| formula | space group | system | method | result |
|---|---|---|---|---|
| Ti4Fe2As3 | Amm2 | - | r²SCAN | cell length a 3.469 Å; unit cell dimension b 11.50 Å; lattice parameter c 6.601 Å; crystallographic density Dx 6.658 g/cm3; nearest-neighbor distance averaged over all atoms 2.494 Å; shortest interatomic distance 2.407 Å |
| trigonal RhRb3F6 | P-3m1 | - | r²SCAN | formation energy -2.58 eV/atom |
| monoclinic PtNbS3Se | Pm | - | HSE06+D3(BJ) | calculated energy gap 0.00 eV |
| rhombohedral manganese disulfide | R-3m | 2D form, 3 layers | LDA | vacuum work function 6.02 eV |
| orthorhombic RhHfSi (010) surface | Pnma | 7.8 Å film | MS0 | vacuum work function 4.39 eV |
| hexagonal PdNi7Zr4Sb4 | P-6m2 | close pair | GGA-PBEsol | D(E) averaged from about 0.4 eV below to about 0.4 eV above EF 0.605 states/eV per atom; pair interaction energy (negative = attractive) 0.003 eV |
| monoclinic InScS3 | P21/m | - | HSE06+D3 | mean interlayer distance 9.920 Å |
| cubic rubidium hexachlorotechnetate(IV) | Fm-3m | Se-on-Cl substitution, 1 in 24 | vdW-DF2 | D(E) averaged from about 0.4 eV below to about 0.4 eV above EF 0.787 states/eV per atom |